Relaxed structures from a DFT study of the etch step *TiF3 + HF(g) → *TiF3-F + H (on 1 O), where F is shared with Ti, Sr and Sr (HF splitting its H-F bond; once the site has reacted with 3 HF) on bare tetragonal SrTiO3(001), TiO2-ended

They can include metastable forms and reference structures, such as a clean host or a free molecule. Learned potentials proposed many of the starting structures, and made any amorphous part.

A slab (F3H3O64Sr16Ti24), relaxed in r2SCAN+rVV10 with the first 40 atoms held:
110
Lattice="11.0046 0 0 0 11.0046 0 0 0 22.5" pbc="T T F"
O 1.368 1.44 6.019
O 4.113 1.425 6.011
O 6.871 1.44 6.019
O 9.615 1.425 6.011
O 1.376 4.192 6.007
O 4.133 4.176 6
O 6.878 4.192 6.007
O 9.636 4.176 6
O 1.368 6.943 6.019
O 4.113 6.928 6.011
O 6.871 6.943 6.019
O 9.615 6.928 6.011
O 1.376 9.694 6.007
O 4.133 9.679 6
O 6.878 9.694 6.007
O 9.636 9.679 6
Ti 2.747 2.672 6.094
Ti 8.249 2.672 6.094
Ti 5.495 5.42 6.092
Ti 10.997 5.42 6.092
Ti 2.747 8.175 6.094
Ti 8.249 8.175 6.094
Ti 5.495 10.922 6.092
Ti 10.997 10.922 6.092
Sr -0.001 2.709 7.84
Sr 5.502 2.709 7.84
Sr 2.739 5.46 7.839
Sr 8.241 5.46 7.839
Sr -0.001 8.211 7.84
Sr 5.502 8.211 7.84
Sr 2.739 10.963 7.839
Sr 8.241 10.963 7.839
O 5.492 0.015 7.94
O 10.994 0.015 7.94
O 2.755 2.787 7.94
O 8.258 2.787 7.94
O 5.492 5.518 7.94
O 10.994 5.518 7.94
O 2.755 8.29 7.94
O 8.258 8.29 7.94
O 1.459 1.271 9.852
O 7.004 1.292 9.889
O 4.243 1.492 9.899
O 9.734 1.515 9.942
Ti 8.25 2.695 9.874
O 6.772 4.049 9.895
O 1.237 4.052 9.884
O 4.017 4.277 9.902
O 9.507 4.266 9.883
Ti 5.476 5.422 9.883
Ti 10.994 5.452 9.869
O 6.99 6.795 9.9
O 4.248 6.998 9.948
O 9.742 7.01 9.895
Ti 8.228 8.213 9.869
O 6.811 9.54 9.941
O 1.26 9.562 9.899
O 4.033 9.744 9.872
Ti 0.009 10.963 9.87
Ti 2.739 2.709 9.971
O 1.474 6.783 9.955
Ti 2.778 8.184 9.989
O 9.537 9.764 9.962
Ti 5.469 10.982 9.971
Sr 2.78 10.989 11.732
Sr 8.185 0.003 11.843
O 2.698 2.75 11.765
O 8.252 2.799 11.85
Sr 8.242 5.473 11.79
Sr 0.062 8.24 11.838
O 0.1 0.063 11.914
Sr 0.109 2.757 11.941
O 5.526 5.448 11.884
O 10.946 5.463 11.879
O 8.307 8.183 11.865
Sr 5.427 8.321 11.938
O 2.747 8.368 11.857
O 5.452 11.002 11.854
Sr 2.743 5.38 11.978
Sr 5.299 2.651 12.065
O 6.875 1.395 13.715
Ti 8.275 2.803 13.652
Ti 5.624 5.525 13.696
Ti 10.886 5.569 13.703
O 1.339 6.878 13.651
O 4.136 6.874 13.677
Ti 8.244 8.22 13.659
O 6.921 9.594 13.678
Ti 10.854 10.973 13.716
O 9.635 1.392 13.759
O 6.855 4.113 13.815
O 9.589 4.136 13.767
O 6.891 6.887 13.81
O 9.675 9.597 13.766
O 9.613 6.89 13.878
O 1.525 9.882 13.946
O 4.055 1.149 14.003
O 4.134 4.272 14.036
Ti 2.771 8.046 13.983
O 4.036 9.68 14.009
Ti 5.722 0 14.051
O 1.202 4.164 14.084
O 1.318 1.24 14.371
H 2.106 4.315 14.405
H 4.193 3.415 14.481
H 1.278 2.194 14.57
Ti 2.882 11 14.804
F 2.65 8.089 15.764
F 5.777 10.953 15.827
F 2.893 0.06 16.564

A slab (F3H3O64Sr16Ti24), relaxed in r2SCAN+rVV10 with the first 40 atoms held:
110
Lattice="11.0046 0 0 0 11.0046 0 0 0 22.5" pbc="T T F"
O 1.368 1.44 6.019
O 4.113 1.425 6.011
O 6.871 1.44 6.019
O 9.615 1.425 6.011
O 1.376 4.192 6.007
O 4.133 4.176 6
O 6.878 4.192 6.007
O 9.636 4.176 6
O 1.368 6.943 6.019
O 4.113 6.928 6.011
O 6.871 6.943 6.019
O 9.615 6.928 6.011
O 1.376 9.694 6.007
O 4.133 9.679 6
O 6.878 9.694 6.007
O 9.636 9.679 6
Ti 2.747 2.672 6.094
Ti 8.249 2.672 6.094
Ti 5.495 5.42 6.092
Ti 10.997 5.42 6.092
Ti 2.747 8.175 6.094
Ti 8.249 8.175 6.094
Ti 5.495 10.922 6.092
Ti 10.997 10.922 6.092
Sr -0.001 2.709 7.84
Sr 5.502 2.709 7.84
Sr 2.739 5.46 7.839
Sr 8.241 5.46 7.839
Sr -0.001 8.211 7.84
Sr 5.502 8.211 7.84
Sr 2.739 10.963 7.839
Sr 8.241 10.963 7.839
O 5.492 0.015 7.94
O 10.994 0.015 7.94
O 2.755 2.787 7.94
O 8.258 2.787 7.94
O 5.492 5.518 7.94
O 10.994 5.518 7.94
O 2.755 8.29 7.94
O 8.258 8.29 7.94
O 1.465 1.268 9.83
O 7.012 1.29 9.864
O 4.249 1.5 9.879
O 9.738 1.527 9.915
Ti 8.253 2.684 9.871
O 6.761 4.049 9.916
O 1.232 4.054 9.907
O 4.009 4.282 9.915
O 9.503 4.276 9.902
Ti 5.47 5.421 9.882
Ti 10.987 5.455 9.871
O 1.479 6.783 9.927
O 6.994 6.793 9.894
O 4.253 7.006 9.912
O 9.749 7.017 9.875
Ti 8.229 8.206 9.871
O 1.264 9.559 9.932
O 4.031 9.741 9.9
Ti 0.01 10.966 9.881
Ti 2.734 2.698 9.97
Ti 2.776 8.171 9.965
O 6.811 9.539 9.954
O 9.539 9.769 9.969
Ti 5.468 10.985 9.968
Sr 8.179 0.002 11.841
O 5.472 0.054 11.839
O 2.699 2.716 11.768
O 8.243 2.764 11.848
Sr 8.227 5.463 11.799
Sr 2.791 10.995 11.759
O 0.069 0.139 11.899
O 5.5 5.487 11.886
O 10.954 5.521 11.887
Sr 0.057 8.238 11.851
O 8.321 8.151 11.863
O 2.754 8.275 11.87
Sr 5.429 8.314 11.934
Sr 5.307 2.663 12.04
Sr 0.101 2.771 11.959
Sr 2.725 5.349 11.996
O 6.937 9.604 13.638
O 6.84 1.414 13.739
Ti 8.248 2.77 13.651
O 9.579 4.144 13.741
Ti 5.616 5.522 13.699
Ti 10.853 5.558 13.716
O 1.338 6.896 13.738
Ti 8.235 8.219 13.657
O 9.677 9.598 13.749
Ti 10.85 10.972 13.707
O 9.628 1.405 13.781
O 6.862 4.128 13.789
O 4.115 6.838 13.751
O 6.877 6.895 13.814
O 4.107 9.644 13.833
O 1.527 9.885 13.76
O 9.606 6.897 13.915
Ti 2.769 8.051 13.875
O 1.196 4.176 14.046
O 4.147 4.225 14.009
Ti 5.677 10.977 14.027
O 3.977 1.046 14.071
H 2.095 4.274 14.396
H 4.191 3.376 14.47
O 1.266 1.099 14.572
H 1.209 2.01 14.889
Ti 2.871 10.817 14.868
F 2.682 8.686 15.643
F 5.74 10.837 15.801
F 2.906 0.158 16.603

A slab (F3H3O64Sr16Ti24), relaxed in r2SCAN+rVV10 with the first 40 atoms held:
110
Lattice="11.0046 0 0 0 11.0046 0 0 0 22.5" pbc="T T F"
O 1.368 1.44 6.019
O 4.113 1.425 6.011
O 6.871 1.44 6.019
O 9.615 1.425 6.011
O 1.376 4.192 6.007
O 4.133 4.176 6
O 6.878 4.192 6.007
O 9.636 4.176 6
O 1.368 6.943 6.019
O 4.113 6.928 6.011
O 6.871 6.943 6.019
O 9.615 6.928 6.011
O 1.376 9.694 6.007
O 4.133 9.679 6
O 6.878 9.694 6.007
O 9.636 9.679 6
Ti 2.747 2.672 6.094
Ti 8.249 2.672 6.094
Ti 5.495 5.42 6.092
Ti 10.997 5.42 6.092
Ti 2.747 8.175 6.094
Ti 8.249 8.175 6.094
Ti 5.495 10.922 6.092
Ti 10.997 10.922 6.092
Sr -0.001 2.709 7.84
Sr 5.502 2.709 7.84
Sr 2.739 5.46 7.839
Sr 8.241 5.46 7.839
Sr -0.001 8.211 7.84
Sr 5.502 8.211 7.84
Sr 2.739 10.963 7.839
Sr 8.241 10.963 7.839
O 5.492 0.015 7.94
O 10.994 0.015 7.94
O 2.755 2.787 7.94
O 8.258 2.787 7.94
O 5.492 5.518 7.94
O 10.994 5.518 7.94
O 2.755 8.29 7.94
O 8.258 8.29 7.94
O 1.461 1.273 9.836
O 7.013 1.286 9.836
O 4.248 1.488 9.9
O 9.736 1.522 9.94
Ti 8.255 2.689 9.879
O 1.23 4.05 9.889
O 6.765 4.05 9.902
O 4.016 4.277 9.906
O 9.501 4.27 9.923
Ti 5.479 5.421 9.882
Ti 11.001 5.449 9.871
O 1.464 6.777 9.871
O 6.986 6.799 9.896
O 4.242 6.996 9.921
O 9.734 7.014 9.901
Ti 8.235 8.21 9.869
O 6.809 9.546 9.932
O 1.266 9.562 9.91
O 4.047 9.733 9.935
Ti 0.014 10.973 9.879
Ti 2.738 2.707 9.971
Ti 2.763 8.167 9.961
O 9.539 9.765 9.965
Ti 5.482 10.989 9.951
Sr 8.208 0.012 11.84
O 2.696 2.762 11.759
Sr 8.248 5.472 11.814
O 2.667 8.21 11.843
Sr 0.049 8.252 11.839
Sr 2.78 11 11.759
O 0.074 0.094 11.902
O 5.551 0.074 11.855
O 8.169 2.737 11.86
O 0 5.533 11.885
O 5.515 5.478 11.888
O 8.276 8.196 11.87
Sr 5.448 8.297 11.9
Sr 0.144 2.767 12.012
Sr 2.747 5.383 11.985
Sr 5.309 2.681 12.054
O 4.052 9.618 13.579
Ti 8.287 2.792 13.662
O 9.582 4.124 13.703
Ti 5.632 5.52 13.706
Ti 10.919 5.621 13.713
O 4.111 6.85 13.734
Ti 8.234 8.231 13.667
O 6.934 9.622 13.72
Ti 10.873 10.963 13.716
O 6.803 1.406 13.847
O 9.608 1.382 13.766
O 6.857 4.134 13.817
O 1.317 6.918 13.783
O 6.868 6.907 13.824
O 9.69 9.58 13.765
O 1.535 9.904 13.835
O 3.928 1.067 13.893
O 9.577 6.876 13.876
Ti 2.826 8.108 13.861
Ti 5.656 10.991 13.904
O 4.134 4.253 14.017
O 1.188 4.183 14.074
O 1.291 1.174 14.421
H 2.095 4.288 14.402
H 4.175 3.397 14.465
H 1.228 2.063 14.797
Ti 2.942 10.869 14.862
F 2.873 8.79 15.63
F 5.064 10.699 15.654
F 2.654 0.358 16.545

A slab (F3H3O64Sr16Ti24), relaxed in r2SCAN+rVV10 with the first 40 atoms held:
110
Lattice="11.0046 0 0 0 11.0046 0 0 0 22.5" pbc="T T F"
O 1.368 1.44 6.019
O 4.113 1.425 6.011
O 6.871 1.44 6.019
O 9.615 1.425 6.011
O 1.376 4.192 6.007
O 4.133 4.176 6
O 6.878 4.192 6.007
O 9.636 4.176 6
O 1.368 6.943 6.019
O 4.113 6.928 6.011
O 6.871 6.943 6.019
O 9.615 6.928 6.011
O 1.376 9.694 6.007
O 4.133 9.679 6
O 6.878 9.694 6.007
O 9.636 9.679 6
Ti 2.747 2.672 6.094
Ti 8.249 2.672 6.094
Ti 5.495 5.42 6.092
Ti 10.997 5.42 6.092
Ti 2.747 8.175 6.094
Ti 8.249 8.175 6.094
Ti 5.495 10.922 6.092
Ti 10.997 10.922 6.092
Sr -0.001 2.709 7.84
Sr 5.502 2.709 7.84
Sr 2.739 5.46 7.839
Sr 8.241 5.46 7.839
Sr -0.001 8.211 7.84
Sr 5.502 8.211 7.84
Sr 2.739 10.963 7.839
Sr 8.241 10.963 7.839
O 5.492 0.015 7.94
O 10.994 0.015 7.94
O 2.755 2.787 7.94
O 8.258 2.787 7.94
O 5.492 5.518 7.94
O 10.994 5.518 7.94
O 2.755 8.29 7.94
O 8.258 8.29 7.94
O 1.468 1.273 9.863
O 6.999 1.301 9.896
O 4.261 1.492 9.866
O 9.728 1.52 9.884
Ti 8.258 2.688 9.88
O 1.23 4.04 9.904
O 4.017 4.285 9.903
O 9.487 4.284 9.869
Ti 10.987 5.416 9.882
Ti 5.462 5.451 9.873
O 1.474 6.769 9.933
O 6.98 6.807 9.876
O 4.256 7.007 9.855
O 9.729 7.013 9.929
Ti 8.258 8.209 9.868
O 1.284 9.542 9.938
O 9.515 9.744 9.926
O 4.055 9.753 9.92
Ti 5.468 10.978 9.88
Ti 2.747 2.698 9.971
O 6.759 4.052 9.962
Ti 2.738 8.161 9.963
O 6.787 9.574 9.961
Ti 11.001 10.973 9.953
Sr 8.283 0.01 11.849
O 2.779 2.753 11.76
Sr 8.218 5.474 11.795
O 2.832 8.205 11.848
Sr 2.694 10.984 11.76
O 5.443 0.105 11.904
O 10.972 0.061 11.851
O 8.322 2.746 11.86
O 10.963 5.443 11.889
O 5.478 5.563 11.886
O 8.201 8.197 11.868
Sr 0.037 8.283 11.902
Sr 5.431 8.262 11.852
Sr 0.171 2.656 12.045
Sr 5.343 2.777 11.998
Sr 2.716 5.37 11.992
O 1.453 9.626 13.587
Ti 8.201 2.797 13.662
O 6.927 4.155 13.689
Ti 10.849 5.501 13.706
Ti 5.569 5.625 13.714
O 1.346 6.863 13.721
Ti 8.257 8.227 13.665
O 9.584 9.588 13.704
Ti 5.626 10.97 13.72
O 6.868 1.415 13.781
O 9.67 1.375 13.823
O 9.655 4.097 13.847
O 4.14 6.892 13.801
O 9.591 6.871 13.811
O 6.831 9.61 13.775
O 3.975 9.894 13.833
O 1.551 1.065 13.917
O 6.881 6.907 13.884
Ti 2.655 8.096 13.865
Ti 10.839 10.981 13.913
O 1.37 4.267 14.023
O 4.318 4.16 14.068
O 4.189 1.163 14.434
H 3.409 4.268 14.392
H 1.323 3.404 14.456
H 4.247 2.061 14.79
Ti 2.559 10.862 14.861
F 2.625 8.785 15.631
F 0.376 10.685 15.665
F 2.808 0.332 16.554

A slab (F3H3O64Sr16Ti24), relaxed in r2SCAN+rVV10 with the first 40 atoms held:
110
Lattice="11.0046 0 0 0 11.0046 0 0 0 25" pbc="T T F"
O 1.368 1.44 6.019
O 4.113 1.425 6.011
O 6.871 1.44 6.019
O 9.615 1.425 6.011
O 1.376 4.192 6.007
O 4.133 4.176 6
O 6.878 4.192 6.007
O 9.636 4.176 6
O 1.368 6.943 6.019
O 4.113 6.928 6.011
O 6.871 6.943 6.019
O 9.615 6.928 6.011
O 1.376 9.694 6.007
O 4.133 9.679 6
O 6.878 9.694 6.007
O 9.636 9.679 6
Ti 2.747 2.672 6.094
Ti 8.249 2.672 6.094
Ti 5.495 5.42 6.092
Ti 10.997 5.42 6.092
Ti 2.747 8.175 6.094
Ti 8.249 8.175 6.094
Ti 5.495 10.922 6.092
Ti 10.997 10.922 6.092
Sr -0.001 2.709 7.84
Sr 5.502 2.709 7.84
Sr 2.739 5.46 7.839
Sr 8.241 5.46 7.839
Sr -0.001 8.211 7.84
Sr 5.502 8.211 7.84
Sr 2.739 10.963 7.839
Sr 8.241 10.963 7.839
O 5.492 0.015 7.94
O 10.994 0.015 7.94
O 2.755 2.787 7.94
O 8.258 2.787 7.94
O 5.492 5.518 7.94
O 10.994 5.518 7.94
O 2.755 8.29 7.94
O 8.258 8.29 7.94
O 1.466 1.275 9.862
O 6.997 1.302 9.894
O 4.259 1.491 9.866
O 9.725 1.517 9.884
Ti 8.259 2.688 9.879
O 1.231 4.041 9.903
O 4.018 4.285 9.904
O 9.489 4.282 9.87
Ti 10.988 5.416 9.882
Ti 5.464 5.452 9.873
O 1.472 6.77 9.932
O 6.979 6.808 9.874
O 4.254 7.006 9.855
O 9.727 7.011 9.928
Ti 8.258 8.21 9.869
O 1.285 9.543 9.937
O 9.516 9.743 9.928
O 4.056 9.751 9.92
Ti 5.468 10.979 9.88
Ti 2.747 2.699 9.971
O 6.76 4.053 9.963
Ti 2.738 8.162 9.963
O 6.789 9.575 9.96
Ti 11.002 10.974 9.954
Sr 8.282 0.009 11.85
O 2.779 2.751 11.76
Sr 8.22 5.475 11.794
O 2.83 8.204 11.847
Sr 2.693 10.986 11.76
O 5.444 0.106 11.903
O 10.973 0.062 11.851
O 8.321 2.745 11.861
O 10.962 5.443 11.889
O 5.481 5.566 11.885
O 8.201 8.195 11.868
Sr 0.038 8.282 11.9
Sr 5.431 8.263 11.852
Sr 0.172 2.657 12.046
Sr 5.344 2.776 11.997
Sr 2.717 5.372 11.992
O 1.453 9.627 13.589
Ti 8.201 2.796 13.662
O 6.926 4.155 13.689
Ti 10.849 5.501 13.707
Ti 5.571 5.624 13.713
O 1.346 6.862 13.722
Ti 8.257 8.226 13.665
O 9.584 9.589 13.703
Ti 5.625 10.97 13.72
O 6.866 1.415 13.783
O 9.667 1.374 13.822
O 9.654 4.097 13.847
O 4.14 6.893 13.801
O 9.591 6.871 13.812
O 6.831 9.611 13.772
O 3.974 9.894 13.831
O 1.55 1.066 13.917
O 6.881 6.909 13.888
Ti 2.656 8.095 13.866
Ti 10.838 10.98 13.914
O 1.369 4.265 14.021
O 4.315 4.163 14.062
O 4.186 1.164 14.429
H 3.408 4.27 14.389
H 1.323 3.403 14.458
H 4.243 2.061 14.787
Ti 2.558 10.863 14.86
F 2.625 8.782 15.631
F 0.377 10.684 15.665
F 2.812 0.334 16.552

A slab (F4H4O64Sr16Ti24), relaxed in r2SCAN+rVV10 with the first 40 atoms held:
112
Lattice="11.0046 0 0 0 11.0046 0 0 0 25" pbc="T T F"
O 1.368 1.44 6.019
O 4.113 1.425 6.011
O 6.871 1.44 6.019
O 9.615 1.425 6.011
O 1.376 4.192 6.007
O 4.133 4.176 6
O 6.878 4.192 6.007
O 9.636 4.176 6
O 1.368 6.943 6.019
O 4.113 6.928 6.011
O 6.871 6.943 6.019
O 9.615 6.928 6.011
O 1.376 9.694 6.007
O 4.133 9.679 6
O 6.878 9.694 6.007
O 9.636 9.679 6
Ti 2.747 2.672 6.094
Ti 8.249 2.672 6.094
Ti 5.495 5.42 6.092
Ti 10.997 5.42 6.092
Ti 2.747 8.175 6.094
Ti 8.249 8.175 6.094
Ti 5.495 10.922 6.092
Ti 10.997 10.922 6.092
Sr -0.001 2.709 7.84
Sr 5.502 2.709 7.84
Sr 2.739 5.46 7.839
Sr 8.241 5.46 7.839
Sr -0.001 8.211 7.84
Sr 5.502 8.211 7.84
Sr 2.739 10.963 7.839
Sr 8.241 10.963 7.839
O 5.492 0.015 7.94
O 10.994 0.015 7.94
O 2.755 2.787 7.94
O 8.258 2.787 7.94
O 5.492 5.518 7.94
O 10.994 5.518 7.94
O 2.755 8.29 7.94
O 8.258 8.29 7.94
O 1.446 1.286 9.883
O 6.99 1.307 9.901
O 4.242 1.478 9.887
O 9.719 1.514 9.878
Ti 8.262 2.691 9.874
O 1.234 4.051 9.884
O 4.024 4.279 9.883
O 9.491 4.278 9.869
Ti 5.467 5.444 9.872
Ti 10.991 5.425 9.877
O 1.465 6.779 9.936
O 6.98 6.808 9.891
O 4.251 6.997 9.86
O 9.728 7.007 9.923
Ti 8.259 8.21 9.865
O 1.284 9.559 9.947
O 4.058 9.739 9.903
O 9.518 9.742 9.911
Ti 5.477 10.974 9.914
Ti 10.997 10.969 9.947
Ti 2.744 2.712 9.964
O 6.767 4.055 9.961
Ti 2.753 8.165 9.966
O 6.799 9.567 9.952
Sr 2.747 0.009 11.718
O 2.762 2.801 11.747
Sr 8.229 5.473 11.787
O 2.837 8.212 11.842
Sr 8.244 11.002 11.843
O 5.469 0.048 11.902
O 10.914 0.05 11.871
O 8.332 2.742 11.865
O 10.958 5.432 11.886
O 5.47 5.543 11.883
O 8.247 8.21 11.871
Sr 0.048 8.286 11.894
Sr 5.438 8.277 11.866
Sr 0.17 2.658 12.022
Sr 5.332 2.728 12.001
Sr 2.722 5.375 11.977
O 1.466 9.668 13.557
Ti 8.218 2.799 13.66
O 6.913 4.149 13.695
Ti 10.859 5.51 13.702
Ti 5.589 5.589 13.701
O 1.338 6.872 13.694
Ti 8.258 8.219 13.669
O 6.845 9.597 13.739
O 1.487 1.122 13.835
O 6.851 1.41 13.759
O 9.651 4.088 13.842
O 4.137 6.886 13.801
O 9.586 6.855 13.823
O 9.599 9.573 13.78
O 3.943 9.877 13.827
Ti 5.647 10.97 13.814
O 9.634 1.366 13.859
O 6.877 6.901 13.857
Ti 2.694 8.071 13.871
Ti 10.813 10.989 13.882
O 1.368 4.283 14.049
O 4.045 1.23 14.072
O 4.288 4.168 14.067
H 4.024 2.142 14.409
H 3.389 4.322 14.401
H 1.303 3.406 14.452
Ti 2.496 10.879 14.717
F 2.578 8.7 15.619
F 0.592 10.756 15.649
F 5.562 10.913 15.932
H 4.603 0.04 16.246
F 3.28 0.204 16.42

A slab (F4H4O64Sr16Ti24), relaxed in r2SCAN+rVV10 with the first 40 atoms held:
112
Lattice="11.0046 0 0 0 11.0046 0 0 0 25" pbc="T T F"
O 1.368 1.44 6.019
O 4.113 1.425 6.011
O 6.871 1.44 6.019
O 9.615 1.425 6.011
O 1.376 4.192 6.007
O 4.133 4.176 6
O 6.878 4.192 6.007
O 9.636 4.176 6
O 1.368 6.943 6.019
O 4.113 6.928 6.011
O 6.871 6.943 6.019
O 9.615 6.928 6.011
O 1.376 9.694 6.007
O 4.133 9.679 6
O 6.878 9.694 6.007
O 9.636 9.679 6
Ti 2.747 2.672 6.094
Ti 8.249 2.672 6.094
Ti 5.495 5.42 6.092
Ti 10.997 5.42 6.092
Ti 2.747 8.175 6.094
Ti 8.249 8.175 6.094
Ti 5.495 10.922 6.092
Ti 10.997 10.922 6.092
Sr -0.001 2.709 7.84
Sr 5.502 2.709 7.84
Sr 2.739 5.46 7.839
Sr 8.241 5.46 7.839
Sr -0.001 8.211 7.84
Sr 5.502 8.211 7.84
Sr 2.739 10.963 7.839
Sr 8.241 10.963 7.839
O 5.492 0.015 7.94
O 10.994 0.015 7.94
O 2.755 2.787 7.94
O 8.258 2.787 7.94
O 5.492 5.518 7.94
O 10.994 5.518 7.94
O 2.755 8.29 7.94
O 8.258 8.29 7.94
O 1.442 1.306 9.842
O 6.984 1.308 9.843
O 6.956 6.818 9.846
O 4.231 1.463 9.88
Ti 8.241 2.693 9.875
O 1.261 4.07 9.889
O 6.785 4.067 9.897
O 9.521 4.249 9.911
O 4.045 4.261 9.914
Ti 10.993 5.431 9.88
Ti 5.48 5.451 9.873
O 1.457 6.794 9.915
O 4.214 6.983 9.934
O 9.716 6.984 9.921
Ti 8.256 8.212 9.866
O 1.31 9.559 9.872
O 4.082 9.727 9.938
O 9.531 9.714 9.943
Ti 5.481 10.991 9.902
O 9.704 1.495 9.952
Ti 2.736 2.718 9.964
Ti 2.717 8.184 9.954
O 6.812 9.579 9.961
Ti 11 10.977 9.974
Sr 2.706 0.007 11.675
Sr 8.27 0.005 11.839
O 2.755 2.752 11.76
Sr 8.24 5.464 11.784
Sr 5.431 8.279 11.826
O 0.07 10.988 11.845
O 5.512 0.141 11.902
O 8.157 2.76 11.853
O 0.018 5.488 11.89
O 5.573 5.517 11.878
O 8.193 8.122 11.856
Sr 0.044 8.299 11.908
O 2.695 8.314 11.874
Sr 0.171 2.64 12.04
Sr 5.333 2.754 12.003
Sr 2.727 5.388 11.974
O 4.147 6.9 13.649
Ti 8.254 8.206 13.649
O 9.583 9.576 13.645
O 3.908 9.979 13.646
O 9.598 1.381 13.675
Ti 8.188 2.779 13.655
Ti 10.868 5.511 13.701
Ti 5.617 5.596 13.705
O 6.855 9.606 13.663
O 9.66 4.097 13.761
O 6.917 4.167 13.767
O 1.367 6.919 13.774
O 9.598 6.866 13.817
Ti 5.645 10.951 13.774
O 6.848 1.408 13.858
O 6.868 6.923 13.938
Ti 2.732 8.103 13.865
O 1.404 1.169 13.981
O 1.432 9.689 14.048
Ti 10.754 10.994 14.041
O 4.289 4.2 14.068
O 1.378 4.296 14.054
O 4.147 1.286 14.276
H 3.383 4.341 14.391
H 1.321 3.417 14.455
H 4.215 2.199 14.604
Ti 2.6 0.039 14.734
F 3.321 8.533 15.653
H 4.553 9.387 15.827
F 10.655 10.972 15.813
F 5.268 10.061 15.851
F 2.582 0.196 16.491

A slab (F4H4O64Sr16Ti24), relaxed in r2SCAN+rVV10 with the first 40 atoms held:
112
Lattice="11.0046 0 0 0 11.0046 0 0 0 25" pbc="T T F"
O 1.368 1.44 6.019
O 4.113 1.425 6.011
O 6.871 1.44 6.019
O 9.615 1.425 6.011
O 1.376 4.192 6.007
O 4.133 4.176 6
O 6.878 4.192 6.007
O 9.636 4.176 6
O 1.368 6.943 6.019
O 4.113 6.928 6.011
O 6.871 6.943 6.019
O 9.615 6.928 6.011
O 1.376 9.694 6.007
O 4.133 9.679 6
O 6.878 9.694 6.007
O 9.636 9.679 6
Ti 2.747 2.672 6.094
Ti 8.249 2.672 6.094
Ti 5.495 5.42 6.092
Ti 10.997 5.42 6.092
Ti 2.747 8.175 6.094
Ti 8.249 8.175 6.094
Ti 5.495 10.922 6.092
Ti 10.997 10.922 6.092
Sr -0.001 2.709 7.84
Sr 5.502 2.709 7.84
Sr 2.739 5.46 7.839
Sr 8.241 5.46 7.839
Sr -0.001 8.211 7.84
Sr 5.502 8.211 7.84
Sr 2.739 10.963 7.839
Sr 8.241 10.963 7.839
O 5.492 0.015 7.94
O 10.994 0.015 7.94
O 2.755 2.787 7.94
O 8.258 2.787 7.94
O 5.492 5.518 7.94
O 10.994 5.518 7.94
O 2.755 8.29 7.94
O 8.258 8.29 7.94
O 1.468 1.275 9.836
O 4.258 1.489 9.84
O 6.975 6.808 9.839
O 6.992 1.311 9.881
O 9.717 1.508 9.894
Ti 8.264 2.689 9.873
O 1.241 4.04 9.921
O 4.025 4.283 9.937
O 9.497 4.28 9.869
Ti 10.997 5.414 9.882
Ti 5.47 5.465 9.871
O 1.469 6.77 9.91
O 4.246 7.013 9.872
O 9.724 7.006 9.945
Ti 8.257 8.212 9.87
O 1.291 9.538 9.92
O 4.057 9.749 9.947
O 9.517 9.732 9.945
Ti 5.466 10.984 9.882
Ti 2.747 2.695 9.971
O 6.762 4.064 9.955
Ti 2.724 8.158 9.957
O 6.789 9.582 9.966
Ti 0.002 10.982 9.964
Sr 2.673 10.978 11.744
Sr 8.297 0.019 11.834
O 0.017 0.056 11.837
O 2.791 2.686 11.765
Sr 8.234 5.476 11.771
O 5.449 0.162 11.9
Sr 5.382 2.791 11.943
O 8.278 2.759 11.851
O 10.98 5.459 11.895
O 5.521 5.606 11.887
O 2.762 8.211 11.87
O 8.143 8.157 11.866
Sr 0.043 8.293 11.908
Sr 5.411 8.279 11.864
Sr 0.216 2.648 12.119
Sr 2.74 5.326 12.055
O 9.566 9.59 13.627
Ti 8.228 2.799 13.651
O 6.929 4.184 13.689
Ti 10.851 5.514 13.701
Ti 5.622 5.6 13.711
Ti 8.245 8.219 13.658
O 1.396 9.618 13.748
O 3.96 9.896 13.721
Ti 5.65 10.995 13.715
O 6.846 1.443 13.797
O 9.647 1.389 13.759
O 9.616 4.12 13.829
O 1.34 6.861 13.767
O 4.133 6.907 13.808
O 9.585 6.884 13.803
O 6.829 9.633 13.768
Ti 2.685 8.063 13.86
O 1.548 0.999 14.008
O 1.303 4.218 13.957
O 4.312 4.177 13.967
O 6.864 6.933 13.952
Ti 10.805 10.963 13.986
H 3.506 4.141 14.497
H 1.442 3.555 14.649
O 4.241 1.045 14.661
Ti 2.61 10.789 14.846
H 4.269 1.93 15.047
F 2.755 8.841 15.647
F 10.888 10.777 15.766
F 2.561 2.892 16.211
H 2.46 1.97 16.455
F 2.512 0.418 16.575
